Cu2 O2 S2 Sr2 Zn1(001) [I4/mmm, #139], half a layer of S termination above 2 Cu, from the bulk band edges by r2SCAN meta-GGA -> electron affinity 4.8 eV
hexagonal Li2O2 [P63/mmc, #194], substitutional Cl impurity at the O site by r²SCAN with HSE06 band edges -> transition level above valence band (+1/0) 0.87 eV, transition level below conduction band (+1/0) 3.57 eV, transition level above valence band (0/-1) 2.25 eV, transition level below conduction band (0/-1) 2.19 eV
Co2V2O7 [P21/c], neutral Co vacancy, site 4e at 0.31 0.11 0.18, Co-rich by r²SCAN+U -> change of net moment 3 μB
Hf1 Te5(010) [Cmcm, #63], 2 Te termination above Te by r²SCAN+rVV10 -> work function 4.5 eV
Y2Mo4O15 [P21/c], interstitial Mo by r²SCAN with HSE06 band edges -> unpaired electrons (charge +6) 0.00, unpaired electrons (charge +5) 1, unpaired electrons (charge +4) 2, unpaired electrons (charge +3) 3, unpaired electrons (charge +2) 2, unpaired electrons (charge +1) 1
O6 Ta2 Zn1(110) [Imm2, #44], half a layer of O termination above O and Ta by r2SCAN meta-GGA -> surface energy 1.2 J/m²
alpha-WB [I41/amd], dilute C solute on B's site by r2SCAN meta-GGA -> heat of solution at saturation 2.70 eV, change of volume -0.9 Å³ per solute atom
HfZrO4 [P-1], Al on Hf's site by r²SCAN with HSE06 band edges -> unpaired electrons (charge +1) 0.00, unpaired electrons (charge 0) 1, unpaired electrons (charge -1) 0.00